Within CCSD(T)//ωB97X-D3(BJ), the gas-phase dissociation Mo(O)EtCl → Mo(O)Et + Cl (remark: not checked against measurements; some of this molecule's thresholds have a large triples correction; a ground state's spin is unsure) is found to have a bond cleavage energy at 0 K of 4.71 eV.
As on Hf's site in monoclinic HfO2 (P21/c) (in its lowest form at each charge) was studied in DD-r²SCAN (remark: not checked against measurements), where its Ω_rel for q = -1 with E_F at the valence-band maximum equals 8.1 Å^3, its relaxation volume in charge state -1 with the Fermi level at the conduction band minimum equals 6.8 Å^3, its formation energy shift per percent of tensile biaxial (001) strain, q = -1, at E_F = E_V equals -88 meV/% and its formation energy change per unit tensile strain under [100] uniaxial stress, q = -1, E_F at the valence band maximum equals -107 meV/%.
the gas-phase reaction [GaMe2Cl]2 → 2 GaMe2Cl was studied in a collision-limit estimate on r²SCAN-D4//PBE0-D3(BJ) (remark: not checked against measurements), where its common logarithm of an upper bound on the high-pressure-limit rate constant in s⁻¹ at 200 °C equals 6.6, its common logarithm of an upper bound on the high-pressure-limit rate constant in s⁻¹ at 300 °C equals 8.7 and its common logarithm of an upper bound on the high-pressure-limit rate constant in s⁻¹ at 400 °C equals 10.1.
An ordered monolayer of the thiol C12H10S (R-SH → RS* + H*, R = biphenyl-4-yl, H* on a surface anion) on pristine Cu2O(111) (molecular coverage 4.84 nm⁻², 3 per periodic cell) was studied in rev-vdW-DF2 (remark: this kind of calculation missed its lab check; such tilts were far too large; a non-stoichiometric surface may be more stable; the molecules pull a cation off the surface, and may etch it), where its average tail tilt angle from the surface normal equals 18 deg.
Within transition-state theory on r²SCAN+rVV10, the reaction Si-O + HF → Si-F + H-O of one molecule with one Si-O bond in borophosphosilicate glass with three B and two P to 14 Si (modelled as Si28B6P4O75) (at one 1.61 Å bond picked as typical, with the attacked Si bonded to 4 O, and the leaving O to 2 Si at an angle of 150° to the bond) (remark: not checked against measurements; the glass is a bond-switching model; may be several orders of magnitude too high; no tunnelling or back reaction) is found to have a log10 rate coefficient (s⁻¹, molecule already at the bond, 25 °C) of -11.4 and a log10 per-bond rate (s⁻¹, equilibrated with 1 bar of gas, 25 °C) of -11.6.
Within r²SCAN ΔSCF on r²SCAN+rVV10 geometries, a surface Ti atom (bonded to 5 N, and to Co of the adsorbate; 0.1 Å below the adsorbate-free surface's top heavy atom) beside intact adsorbed CoCp(CO)2 on bare TiN(100) (coverage 0.86 per nm²) (remark: its lab check passed, but had no case like this; partly dissociated, with a bond stretched by over 18%; its calibration, in a metal, may not carry over) is found to have a Ti 2p3/2 binding energy (referenced to the Fermi level, calibrated to one measured line) of 454.92 eV.
Within HSE06 on r²SCAN geometries, a Zn atom (bonded to 5 O; 3.05 Å from the defect) at interstitial H (charge +1; as a hydroxyl; nearest metals Zn at 2.2 Å, Zn at 2.3 Å, In at 2.7 Å, In at 2.8 Å and Zn at 2.9 Å) in amorphous ternary oxide containing indium and zinc in a mole ratio of 1 to 3 (remark: such values missed their lab check; a learned potential made the glass; the sign means little, as η is near 1) is found to have a ⁶⁷Zn quadrupole coupling constant (C_Q) of 28.0 MHz.
Within r²SCAN, the 13 O atoms (those within 4 Å of the defect) at an O vacancy holding one H (charge -1; as H on metal; the missing O was bonded to 3 In and 1 Ga; nearest metals Ga at 1.6 Å, In at 1.7 Å, In at 2.3 Å, In at 2.5 Å and Ga at 3.7 Å) in amorphous In-Ga-Zn-O (In:Ga:Zn = 3:2:1) (remark: not checked against measurements; a learned potential made the glass; it may ionize in a larger cell; metals trap two of the electrons, and in HSE06 such forms are almost never as stable as charge +1; without the cell's charged background, about 0.2 eV higher per unit of positive charge) is found to have a mean O 1s ΔBE (initial state, same atoms, defective minus defect-free) of -0.18 eV.
Within r²SCAN+rVV10, the reaction O-H* + HfCp2Me2 → O-Hf(C5H5)2Me* + CH4 (HfCp2Me2 = bis(cyclopentadienyl)dimethylhafnium) at a full inhibitor layer of acetic acid (bound by AcOH + OH* → C2H3O2* + H2O; 3.4 per nm²) on amorphous SiO2 with 4.1×10¹⁴ OH/cm² (slab cell with a surface area of 1.45 nm²) (remark: not checked against measurements; one patch of a glass that a learned potential made; the slab has a lower form) is found to have a transition-state energy relative to the separated reactants of 0.84 eV, an activation energy E_a referenced to the adsorbed state of 1.64 eV and a change in transition-state energy on inhibition, inhibited minus uninhibited, most favourable site on each surface of 1.57 eV.
Within PBEsol (partly with r²SCAN force constants) + T-matrix and Boltzmann transport, germanium-site hafnium in rutile GeO2 (#136) (uncharged defects at 1E20/cm3, mean over crystal directions) (remark: the same calculation in r2SCAN missed its lab check) is found to have a loss of lattice thermal conductivity (LTC) at 300 K of 27 % and an increase in thermal resistivity at 300 K of 8.4 m K/kW.
A surface Al atom (bonded to 9 Al, and to Ti of the adsorbate; level with the adsorbate-free surface's top heavy atom; one of 2 alike) beside intact adsorbed TiCl4 on bare Al(111) slab (adsorbed at a surface density of 0.91 × 10¹⁴ per cm²) was studied in r²SCAN ΔSCF on r²SCAN+rVV10 geometries (remark: its lab check passed, but had no case like this), where its Al 2p3/2 binding energy (referenced to the Fermi level, calibrated to one measured line) equals 72.46 eV, its XPS chemical shift of Al 2p3/2 from the substrate component equals -0.19 eV, its initial-state part of BE(Al 2p3/2) − BE(substrate Al 2p3/2) equals -0.21 eV and its final-state relaxation term in BE(Al 2p3/2) − BE(substrate Al 2p3/2) equals 0.02 eV.
An O atom (bonded to 3 Ga at 1.87 to 1.92 Å) in amorphous In-Ga-Zn-O (In:Ga:Zn = 1:4:1) (defect-free quenched configuration #1) was studied in HSE06 on r²SCAN geometries (remark: such values missed their lab check; a learned potential made the glass), where its C_Q(¹⁷O) equals 4.76 MHz.
Within r²SCAN+rVV10, HfO2 (Pbcn, SG 60) with calcium at 3.12% of cation sites, charge neutrality being kept by oxygen vacancies at 1.56% of oxygen sites (in-plane cell vectors of the polar phase's (001) plane scaled by -3% biaxial strain, own orientation of lowest energy, one special quasi-random Hf31CaO63 cell) is found to have a mean Bader charge on Ca atoms of 1.58 e, a mean Bader charge on Hf atoms of 2.72 e and a mean Bader charge on O atoms of -1.37 e.
Within transition-state theory on r²SCAN+rVV10, the reaction Si-O + NH3 → Si-NH2 + H-O of one molecule with one Si-O bond in OSG network (SiCOH) of composition Si22C22O33H66 with as many CH3 groups as silicon atoms (for one representative 1.63 Å Si–O bond, attacked Si coordinated by 3 O and 1 C, leaving O by 2 Si, Si–O–Si angle 133°) (remark: not checked against measurements; the glass is a bond-switching model; may be several orders of magnitude too high; no tunnelling or back reaction) is found to have a log10 rate coefficient (s⁻¹, molecule already at the bond, 25 °C) of -16.5 and a log10 per-bond rate (s⁻¹, equilibrated with 1 bar of gas, 25 °C) of -21.6.
Within HSE06 on r²SCAN geometries, an O atom (bonded to 4 In; 3.35 Å from the defect) at an O vacancy holding one H (charge -1; as H on metal; the missing O was bonded to 3 In; nearest metals In at 2.1 Å, In at 2.2 Å, In at 2.3 Å, In at 2.6 Å and In at 3.6 Å) in amorphous In-Ga-Zn-O (In:Ga:Zn = 10:1:1) (remark: such values missed their lab check; a learned potential made the glass; it may ionize in a larger cell; metals trap two of the electrons, and in HSE06 such forms are almost never as stable as charge +1) is found to have a C_Q(¹⁷O) of -1.10 MHz.
the (100) surface of rock salt (Fm-3m) MgO (with water at a chemical potential of -1.0 eV from a free molecule's energy at 0 K, lowest termination found) was studied in r²SCAN+rVV10 (remark: this method missed its lab check), where its surface energy equals 1.27 J/m².